Simulation summary

Compound & Space group & Case & Theory & Remark & Result \\
\hline
NbRuAu & Cmcm & (100) surface, 6.1 Å film & PBEsol & - & electron work function 4.34 eV \\
(10$\bar{1}$0)-oriented α-GaF$_3$ surface & - & 4.3 Å film & HSE06 & doubtful: the cells may differ in a second way, such as a distortion that only some of them made, so their differences needn't come from the stated change & E$_{vac}$ − E$_{CBM}$ 4.54 eV \\